First-principles data

| Crystal | Space group | Theory | Magnetic moment per atom [μ_B/atom] |
|---|---|---|---|
| ordered KHf$_{0.75}$Ti$_{2.25}$N$_{4}$ | Pm | r²SCAN | 0.00 |